In₂Ga₃PSb₄ (#160) by PET-MAD-S 1.6 (machine-learned potential) -> formation energy -0.20 eV/atom
CoAl₃ (#123), (001) in-plane biaxial strain of +2.4%, no out-of-plane cell relaxation by DFT (LDA) (remark: without LO-TO splitting) -> highest-frequency Γ mode without LO–TO splitting 306 1/cm